DFT results

With LAK on r²SCAN geometries, we obtain for an O atom (bonded to 1 Ga and 3 Zn; 3.37 Å from the defect) at an O vacancy (charge 0; the missing O was bonded to 1 In, 1 Ga and 2 Zn; nearest metals Ga at 1.7 Å, Zn at 1.7 Å, In at 2.6 Å, Zn at 2.8 Å and Ga at 3.7 Å) in amorphous phase of InGaZnO₄ (3 K/ps quench) (remark: such values missed their lab check; a learned potential made the glass; the sign means little, as η is near 1) a quadrupole coupling C_Q of ¹⁷O of -1.78 MHz.